Computed values

AlIr (space group Pm-3m), vacancy-mediated migration of cadmium, substitutional on the Ir site, paired with V_Ir | optB86b-vdW on r2SCAN geometries (remark: the same calculation in r2SCAN missed its lab check; an upper bound) | diffusion activation energy at constant vacancy concentration 4.25 eV
clean TiN(100), C atom (in CH3Al; bonded to 3 H and Al, and to Ti of the surface) of the adsorbed product of the step AlMe2* → AlMe* + Me* (earlier: AlMe3 monomer dissociates at its bond to Me), surface coverage 0.86 nm⁻² | r2SCAN+rVV10 (remark: the program warned about the relaxation's electronic state; the product may have lower forms) | min. C-H bond distance 1.09 Å | maximum bond distance r<sub>max</sub>(C–H) 1.10 Å | d(C–Al) 2.03 Å | length of the C-Ti bond to the substrate 2.65 Å | height along the surface normal, measured from the adsorbate-free slab's topmost heavy atom 2.5 Å
O-deficient nonpolar orthorhombic HfO<sub>2</sub> (Pbcn) with uncompensated vacancies on 3.12% of the O sites, in-plane lattice fixed to that of the (111)-oriented polar phase under +2% biaxial strain, own lowest-energy orientation, Hf<sub>32</sub>O<sub>62</sub> supercell | PBEsol (remark: not checked against measurements) | shortest pseudocubic lattice parameter 4.993 Å | pseudocubic lattice parameter b<sub>pc</sub>, with a<sub>pc</sub> ≤ b<sub>pc</sub> ≤ c<sub>pc</sub> 5.161 Å | longest pseudocubic lattice parameter 5.517 Å
dissociation of adsorbed Ni(CH<sub>2</sub>CHCH<sub>2</sub>) into adsorbed Ni(CH<sub>2</sub>CCH<sub>2</sub>) and adsorbed H on Ni-terminated δ-Ni<sub>2</sub>Si(100), axes ordered b < a < c, at a SiCl precoverage of 8.6 nm⁻², cell cross-section 1.05 nm^2 | harmonic transition-state theory on optB88-vdW//rev-vdW-DF2 (remark: the same calculation in rev-vdW-DF2 missed its lab check on clean surfaces' barriers; the layer rearranges into a lower form than its reference; the layer has a lower arrangement that the search missed; counts from the reactant's rearranged layer; the top may be too high, as its layer is in a higher form than the reactant's; a lower path may have been missed; no saddle, and the path may rise further) | base-10 logarithm of the forward reaction rate constant in s⁻¹ at 200 °C -23.0 | base-10 logarithm of the forward reaction rate constant in s⁻¹ at 300 °C -17.0 | base-10 logarithm of the forward reaction rate constant in s⁻¹ at 400 °C -12.7